DFT results

A Mo atom (bonded to 5 S at 2.35 to 2.39 Å; 2.4 Å from the defect's centre; 3.0 Å into the monolayer MoS2 from the other interface) at an S vacancy (charge -1; spin moment 1 μB; 1.5 Å into the monolayer MoS2 from the interface) in a stack of amorphous SiO2 on monolayer MoS2 was studied in HSE06 ΔSCF on HSE06+D3(BJ) geometries (remark: atoms' shifts narrowly missed their lab check; one small model of the interface; the mean of any spin-split line; includes a wider rearrangement of the stack; atoms move off their sites), where its ΔBE (Mo 3d, same atom, with defect minus without) equals -0.79 eV.

single Cd atom on freestanding 1T-SnS2 monolayer with one S vacancy in the top S layer was studied in RPBE on r2SCAN+rVV10 geometries (remark: not checked against measurements; may not be converged; a lower state that displaces an atom of the sheet isn't counted), where its Eb for penetration through the sheet, from the most stable site equals 1.11 eV.

Platinum on the gallium site in cubic Ga7AlAs8 (F-43m) (an ordered alloy, on the 4a site with 4 As neighbours at a mean 2.46 Å) was studied in DFT-HSE06, where its photoluminescence linewidth at 300 K for recombination of a valence-band hole with the defect in charge state -1 equals 0.18 eV.

Co(CH2CCH2)(CO)3* → Co(CH2CCH2)(CO)2* + CO* on Co(0001) was studied in harmonic transition-state theory on r2SCAN+rVV10//rev-vdW-DF2 (remark: the same calculation in rev-vdW-DF2 missed its lab check on barriers; a ligand is bound by another atom than usual; its magnetic state may differ from rev-vdW-DF2's), where its log₁₀ of the forward rate constant kf (s⁻¹) at 200 °C equals 10.5, its log₁₀ of the forward rate constant kf (s⁻¹) at 300 °C equals 11.0 and its log₁₀ of the forward rate constant kf (s⁻¹) at 400 °C equals 11.3.

A molybdenum interstitial defect in tetragonal InAlP2 (P-4m2) was studied in DD-RSH-CAM (remark: a lower state may be missing; less sure for a partly filled d or f shell; this method missed its lab check), where its charge-state transition level (2+/+) referenced to the VBM equals 0.75 eV, its charge-state transition level (2+/+) under the CBM equals 1.62 eV, its charge-state transition level (+/0) referenced to the VBM equals 1.31 eV and its donor ionization energy (+/0) equals 1.07 eV.

the reaction SiH3CH3* → CH3* + SiH3* on Si-terminated tetragonal MoSi2(112) precovered with 6.5 Br per nm² (1.24 nm² cell) was studied in harmonic transition-state theory on RPBE//rev-vdW-DF2 (remark: the surface itself rearranges; the layer has a lower arrangement that the search missed; the layer rearranges into a higher form than its reference, and a lower one may exist; the reactant is unbound in this method, so this means little), where its log₁₀ of the forward rate constant kf (s⁻¹) at 200 °C equals -25.1, its log₁₀ of the forward rate constant kf (s⁻¹) at 300 °C equals -18.9 and its log₁₀ of the forward rate constant kf (s⁻¹) at 400 °C equals -14.5.

the reaction RuCl2(CO)3* → RuCl(CO)3* + Cl* on Ru/Si-terminated CsCl-type RuSi(110) precovered with 10.3 H per nm² (0.97 nm² cell) was studied in rev-vdW-DF2, where its d(Ru–Cl) at the transition state for the bond being cleaved equals 3.05 angstrom, its magnitude of the imaginary vibrational wavenumber at the saddle point, slab kept rigid equals 99 cm-1, its total net Bader charge of the adsorbed species in the TS geometry equals -0.87 e and its ΔZPE‡ (forward) equals 0.00 eV.

Within DFT-PBEsol, the band of the Si-O stretch of O bonded to Mo and Si (mixed with the Mo-O stretch of O bonded to Mo and Si; one mode per cell) at the reacting site before the step O-MoCl3(OH)* + H2O → O-MoCl2(OH)2* + HCl (earlier: MoCl5 binds at O-H and loses Cl as HCl, then H2O replaces the grafted group's Cl with OH, releasing HCl) on alpha-cristobalite SiO2 (101) surface carrying 4.9 × 10¹⁴ single silanols/cm² (1.6 nm² cell) (remark: such values missed their lab check in r2SCAN+rVV10) is found to have a vibrational frequency in the harmonic approximation of 955 cm-1.

Within r2SCAN+rVV10, a Pca2_1 ZrO2 (001) slab in vacuum (6 cation layers) (polar axis c, 1×2 cell, with 2 × (OH⁻ added on the positive face and H⁺ added on the negative face), doped with 1 Al for Zr and 1 F for O per 53 Å² cell, dopants in the outermost cation layer at the polarization's positive face) (remark: not checked against measurements) is found to have a dopant solution energy per Al atom, referenced to α-Al2O3 and HF consumed and monoclinic ZrO2 and H2O released of -1.261 eV per Al.

An oxygen–fluorine defect pair (O_{i}–F_{i}) in diamond-cubic Ge (at the measured lattice, charge -1, Cs symmetry) was studied in DFT-r2SCAN (remark: the cell may be too small), where its ⟨d(O–Ge)⟩ (defect O, 2 neighbors, 64-site cell, 1 k-point) equals 1.780 angstrom, its minimum F-Ge bond distance at the defect in the 64-site cell with one k-point equals 2.224 angstrom and its total spin magnetic moment equals 0 μ_B.

Within r2SCAN+rVV10 with HSE06 band edges, hafnium on the bismuth site in rhombohedral Bi2Se3 (R-3m) (remark: a further charge may be stable; this method missed its lab check) is found to have a most positive thermodynamically stable charge state of 1 e and a minimum stable charge state of 0.00 e.

Within DFT-r2SCAN, V_O–2H complex near the interface of a-SiO2 on a-InGaZnO4 (2.2 Å into the amorphous InGaZnO4 from interface 2) (remark: one site in one model; the defect moves or rebonds away from this site; an unsure charge correction; a lower structure may be missing; the passivant doesn't stay bonded at the defect; a nearby site is lower; a lower state of another sort isn't counted; includes a wider rearrangement of the stack; not checked against measurements) is found to have a ΔE of the passivation reaction with H2 molecules as reference, EF = midgap of a-InGaZnO4 (ΔE < 0 exothermic) of -3.07 eV.

the gas-phase reaction Sn(CH3)2(OH)2 + H2O → Sn(CH3)(OH)3 + CH4 was studied in transition-state theory with Eckart tunneling on PW6B95-D3(BJ)//ωB97X-D3(BJ) (remark: the same calculation in ωB97M-V missed its lab check on rates), where its log10 k at 100 °C (high-pressure limit, k in cm³ molecule⁻¹ s⁻¹) equals -31.6, its log10 k at 200 °C (high-pressure limit, k in cm³ molecule⁻¹ s⁻¹) equals -28.0, its log10 k at 300 °C (high-pressure limit, k in cm³ molecule⁻¹ s⁻¹) equals -25.6 and its log10 k at 400 °C (high-pressure limit, k in cm³ molecule⁻¹ s⁻¹) equals -23.8.

Y on Al's site next to a vacancy of Al in wurtzite AlN (P63mc) (charge -3, atom: Al with 4 N at 1.77 to 1.92 Å, 3.2 Å from the defect) was studied in r2SCAN ΔSCF (remark: such values missed their lab check, which had only other elements), where its Al 2p core-level binding energy shift from the defect-free crystal equals -1.70 eV, its initial-state contribution to the Al 2p core-level shift relative to the perfect crystal equals -1.66 eV and its screening contribution to the Al 2p binding-energy shift with respect to the pristine crystal equals -0.04 eV.

initially bare rutile GeO2(110), after adsorbing 3.7 HBr per nm² (1.07 nm² cell) was studied in HSE06//r2SCAN+rVV10 (remark: sensitive to the slab's thickness), where its modification-induced vacuum level shift, measured against the potential deep inside the slab equals -0.28 eV.

monoclinic (P21/c) Hf0.5Zr0.5O2 where Y occupies 6.25% of the cation sites and H occupies 3.12% of the anion sites (stress-free, one quasi-random Hf15Zr15Y2O62H2 cell) was studied in DFT-r2SCAN (remark: not checked against measurements), where its pseudocubic short-axis length equals 5.155 angstrom, its intermediate pseudocubic lattice parameter equals 5.202 angstrom and its longest edge of the pseudocubic cell equals 5.333 angstrom.

Within PBEsol on HSE06 geometries, a hafnium–gallium defect pair (Hf_{Al}–Ga_{Al}) in corundum (Al2O3) (charge 0, spin 1/2, about C3 symmetry, nucleus: Ga with 3 O at 1.87 Å, part of the defect and with the most spin) (remark: this charge is never the stable one) is found to have a ⁶⁹Ga nuclear quadrupole coupling eQV_zz/h of 0.42 MHz and an atomic spin population (Voronoi partitioning) of 0.310 electrons.

Within DFT-HSE06, missing O atom with N added, near the boundary of amorphous Al2O3 on amorphous In3GaZn2O8 (2.6 Å into the amorphous In3GaZn2O8 from interface 1) (remark: one site in one model; the defect moves or rebonds away from this site; a lower structure may be missing; includes a wider rearrangement of the stack; an unsure charge correction; not checked against measurements) is found to have a binding energy Eb referenced to an isolated N atom, positive for a bound state, for the Fermi level at the valence band maximum of amorphous In3GaZn2O8 of 8.62 eV and an energy required to remove the N atom to a free atom, with the Fermi level at midgap of amorphous In3GaZn2O8 of 5.22 eV.

the reaction AlH(hfac)* → Al(hfac)* + H* on Al/Cu-terminated η2-CuAl(001) (axes b < c < a) (hfac: hexafluoroacetylacetonate) was studied in harmonic transition-state theory on RPBE//rev-vdW-DF2, where its log₁₀ of the forward rate constant kf (s⁻¹) at 200 °C equals 1.6, its log₁₀ of the forward rate constant kf (s⁻¹) at 300 °C equals 3.7, its log₁₀ of the forward rate constant kf (s⁻¹) at 400 °C equals 5.1 and its log10 of the reverse reaction rate per site in s⁻¹ at unit coverages and 300 °C equals 7.7.

A Zn atom (bonded to 5 O at 1.96 to 2.19 Å) in amorphous In-Zn-O with In:Zn = 2:1 (defect-free, quenched sample 4) was studied in r2SCAN with semicore states (remark: such values missed their lab check; a learned potential made the glass), where its C_Q (e²qQ/h) of ⁶⁷Zn equals -18.6 MHz.

Within LC-ωPBE-D3(BJ)/SMD//B3LYP-D4, the aqueous cleavage of the Si-Si bond of Si(OH)3-SiH2F (a cluster model of silicon) by HF (3 further explicit waters, etchant at 1 mol/L, associative path) (remark: this method missed its lab check) is found to have a relative Gibbs energy of the post-reaction complex (25 °C, separated reactants as zero) of -110.6 kJ/mol.

Within r2SCAN+rVV10, a free-standing ZrO2 slab (parent phase: cubic Fm-3m, orientation: (111), cation layers: 5) (with 2 × (O replaced by NH) on each face per 45 Å² cell) (remark: not checked against measurements) is found to have a ΔE_bulk of the parent phase relative to the m-phase (P21/c) of 138.1 meV per cation.

Within LAK on r2SCAN geometries, a metal with a share of the trapped electrons at interstitial H (charge -1; with two electrons trapped on metals) in amorphous mixed oxide of indium, gallium and zinc in the atomic proportions 3:1:1 (remark: such values missed their lab check, which had only other elements; a learned potential made the glass; most sites may ionize in a larger cell; some sites aren't minima in HSE06; most sites include a lasting rearrangement of the glass; most sites are probably less stable than at charge +1) is found to have an average absolute ¹¹⁵In quadrupole coupling constant C_Q for the 9 sites where In is bonded to 5 O of 191 MHz.

Within r2SCAN on HSE06 geometries, a selenium–gold defect pair (Se_{Si}–Au_{Si}) in c-Si (charge +2, spin 1/2, about Cs symmetry, nucleus: Si with 4 Si at 2.35 to 2.36 Å, 3.76 Å from the atom with the most spin, mean of 2 alike) (remark: the isotropic part lacks core polarization) is found to have an A_iso(²⁹Si) of -19.9 MHz and a ²⁹Si dipolar hyperfine coupling T (A∥ = a_iso + 2T) of -4.70 MHz.